DFT results

tungsten oxide WO₃ (space group #221), ε_[001] = -3%, uniaxial | vdW-DF-cx | calculated electronic band gap: 0.38 eV [experiment: unstrained WO3 (P21/c): band gap 2.72 eV]
AlB₃N₄ (space group #44) | r2SCAN+rVV10 | calculated electronic band gap: 3.45 eV
ZrAu₂ intermetallic (space group #139) | SCAN | calculated electronic band gap: 0.00 eV
LuAuSn intermetallic (space group #216) | PW91 | calculated electronic band gap: 0.00 eV